DFT results

| Compound | Case | Functional | Remark | Result |
|---|---|---|---|---|
| MoOCl$_{4}$* → MoCl$_{4}$* + O* on Mo(110) already carrying 5.3 × 10¹⁴ H adatoms/cm² | cell cross-section 1.12 nm^2 | rev-vdW-DF2 | the saddle has no imaginary mode on a rigid slab | Mo-O separation at the saddle point for the dissociating bond 2.60 angstrom; net atomic Bader charges summed over the adsorbate in the transition state -2.18 e; zero-point energy correction to the forward activation energy 0.00 eV |
| MoO(NH$_{3}$)* decomposition to Mo(NH$_{3}$)* + O* over Mo/N-terminated β-Mo$_{2}$N(001) | - | rev-vdW-DF2 | - | Mo-O separation at the saddle point for the dissociating bond 2.99 angstrom; modulus of the imaginary harmonic frequency of the transition structure on a rigid slab 55 cm^-1; net atomic Bader charges summed over the adsorbate in the transition state -0.56 e; zero-point energy correction to the forward activation energy -0.03 eV |